The (110) surface of Ta3W2Ru in P4/mmm (6.8 Å film) was studied in HSEsol, where its calculated band gap equals 0.0 eV.

Within HSE, a neutral Ga vacancy (site 1 of 2) in Ga2AlBP4 in P3m1 (32-atom cell) (remark: doubtful: the moment doesn't fit the electron count, so bands are partly filled on this k-mesh) is found to have a calculated widest gap near the Fermi level of 0.292 eV, a calculated gap between filled and empty levels of 0.000 eV, a net spin moment of the cell of 1.5 μB and a largest spin moment on one atom of 0.364 μB.

A neutral Al vacancy in Ni2AlO4 in I41/amd (28-atom cell) was studied in r²SCAN, where its mean outward shift of the defect site's first shell of neighbours equals 0.254 Å and its largest shift of a host atom equals 0.266 Å.

An iron atom occupying a manganese lattice site (Fe$_{\mathrm{Mn}}$) in MnPdTe in R3m, no. 160 (1 in 8) was studied in GGA-PBEsol, where its lattice constant a equals 4.362 Å, its lattice constant c equals 10.88 Å, its mean distance from the doped site to its 4 nearest neighbours equals 2.691 Å and its change in volume per atom equals -0.599 %.

Within HSE, a neutral Cs vacancy (next to 3 As and 9 Cs) in Cs3As in P63cm (24-atom cell, Cs-rich) (remark: doubtful: it includes the strain energy of another functional's geometry) is found to have a formation energy of 1.0 eV.

a (110)-oriented Sc$_4$RhPd$_3$ surface in P4/mmm, no. 123 (11.3 Å film) was studied in GGA-PBEsol (remark: doubtful), where its density of states within about 0.2 eV of the Fermi level equals 0.640 states/eV per atom.

Within v2-sregTM, a boron atom occupying a carbon lattice site (B$_{\mathrm{C}}$) (next to 3 Ti and 3 V) in Ti$_4$VAl$_2$C$_3$ in R-3m, no. 166 (1 in 12) is found to have a density of states within about 0.4 eV of the Fermi level of 0.382 states/eV per atom.

Within r²SCAN+D3(BJ)-ATM, Sn substituting for Sb (next to 1 Al and 3 Ga) in Ga5Al3As6Sb2 in Pm (1 in 4) (remark: doubtful) is found to have a substitution energy of 0.9 eV.

Ca$_3$HfTi$_2$Ir$_3$Ga$_3$ in Imm2, no. 44 was studied in GGA-PBEsol (remark: doubtful), where its mean electronic relative permittivity equals 24.76 and its long-wavelength refractive index (mean over directions) equals 4.976.

A copper atom occupying a calcium lattice site (Cu$_{\mathrm{Ca}}$) in CaTi$_2$O$_4$ in Cmcm, no. 63 (1 in 6) was studied in GFN1-xTB (tight binding), where its density of states within about 0.4 eV of the Fermi level equals 0.879 states/eV per atom.

Within BEEF-vdW, a neutral vacant sulfur site (Va$_{\mathrm{S}}$) (site 6 of 7) in ZrSn$_3$S$_7$Se in Pm, no. 6 (36-atom cell, from the pure elements) (remark: doubtful: it includes the strain energy of another functional's geometry) is found to have a formation energy of 1.4 eV.

P substituting for Te (site 1 of 2) in CsRbAg2ZrTe4 in P2 (1 in 16) was studied in PET-OMat-S (machine-learned potential), where its substitution energy equals 1.4 eV.

Ba2AuSe in Cmcm was studied in GGA-PBEsol, where its formation energy equals -1.3 eV per atom.

Within r²SCAN+D3(BJ), Mg$_4$ZnCd$_3$Te$_8$ in C2, no. 5 (remark: doubtful: it includes the strain energy of another functional's geometry) is found to have a formation energy of -0.8 eV per atom.

A neutral interstitial oxygen atom (O$_{\mathrm{i}}$) in SnSi$_{11}$ in P31m, no. 157 (36-atom cell, Si-rich) was studied in GGA-PBEsol, where its formation energy equals -2.8 eV.

A neutral vacant copper site (Va$_{\mathrm{Cu}}$) (site 3 of 5) in AuCu$_5$Sn$_5$Bi in P1, no. 1 (24-atom cell) was studied in r²SCAN+SOC, where its density of states within about 0.4 eV of the Fermi level equals 0.374 states/eV per atom.